DFT results

| formula | space group | functional | result |
|---|---|---|---|
| monoclinic BaIn₂HfF₈ | P2/m, monoclinic | r²SCAN | calculated least direct gap 2.49 eV; calculated band gap with spin-orbit coupling 2.39 eV |
| orthorhombic Cs₂SrBr₃Cl | Immm, orthorhombic | r2SCAN+rVV10 | energy above hull 45 meV/atom; cohesive energy 3.62 eV/atom; density 3.53 g/cm³ |
| monoclinic Pd₅Cu₅Au₂ | C2/m, monoclinic | r²SCAN | electrons per atom (filled shells, Pd 4d) 9.5; band centre from the Fermi level (filled shells, Pd 4d) -2.47 eV; electrons per atom (filled shells, Cu 3d) 9.8; band centre from the Fermi level (filled shells, Cu 3d) -2.22 eV; electrons per atom (filled shells, Au 5d) 9.7; band centre from the Fermi level (filled shells, Au 5d) -4.57 eV |
| LiI2Br | P1 | HSE | calculated least direct gap 1.92 eV; calculated band gap with spin-orbit coupling 1.84 eV; calculated least direct gap with spin-orbit coupling 1.87 eV |
| rhombohedral Y₈P₃NS₃ | R3̄m, rhombohedral | r²SCAN | mean Bader charge (Y) 1.67 e; mean Bader charge (P) -2.11 e; mean Bader charge (N) -2.04 e; mean Bader charge (S) -1.67 e |
| orthorhombic ZnIn₃ | Pnma, orthorhombic | r²SCAN | width of hyperbolic range 0.00 eV; mean interband ε2 from 800 to 2500 nm 86 |
| rhombohedral Na₆TiBr₈ | R3̄m, rhombohedral | r2SCAN+U+rVV10 shifted to the HSE06 gap | refractive index at long wavelengths 1.72; electronic permittivity 2.95; refractive index at 589 nm 1.75; Abbe number 34; onset of direct absorption at 1 per μm 5.26 eV; calculated onset above band gap 2.39 eV |
| rhombohedral Y₇PBr₁₂ | R3̄, rhombohedral | r2SCAN+rVV10 | volume 29.2 Å³ per atom |
| monoclinic Rb₂InP₂S₇ | C2/m, monoclinic | r2SCAN+rVV10 shifted to the HSE06 gap | onset of direct absorption at 1 per μm 3.24 eV; calculated onset above band gap 0.29 eV; onset of direct absorption at 10 per μm 4.14 eV; direct absorption at 589 nm 0.00 per μm; efficiency of an ideal solar cell 0.5 μm thick by direct absorption 2.4 % |
| tetragonal LaThTaN₄ | I4mm, tetragonal | r2SCAN shifted to the HSE06 gap | refractive index at 589 nm (across c) 3.15; refractive index at 589 nm (along c) 3.23 |
| orthorhombic Ce₂AuP₃ | Pnma, orthorhombic | r²SCAN | resistivity times mean free path along worst axis 123 ×10⁻¹⁶ Ω m²; spin polarisation of current -2 % |
| monoclinic Pd₃SnSb₂ | P2₁/m, monoclinic | r²SCAN | plasma frequency 4.67 eV; rms Fermi velocity 6.10 ×10⁵ m/s; resistivity times mean free path 15.0 ×10⁻¹⁶ Ω m²; lowest plasma frequency 3.56 eV; highest plasma frequency 5.58 eV; resistivity times mean free path along best axis 11.1 ×10⁻¹⁶ Ω m² |